We ran r²SCAN+SOC on silicon incorporated on the gallium sublattice in Sr3TaGa2O9 (space group P-3m1, trigonal) (substitution level 1/4) and found that its substitution energy is -4.31 eV. When BaAg2InSe4 (space group I-42m) is calculated with DFT (PBEsol), the volume is 26.3 Å³ per atom. When the (1 0 0) surface of Ho2SbO2 (space group I4/mmm, tetragonal) (3.8 Å thin film) is calculated with MACE-MPA-0 (machine-learned potential), the surface energy is 0.83 J/m². We ran r²SCAN+D3(BJ)-ATM on YAgS2 (space group C2) and found that its electron effective mass is 0.50 electron masses.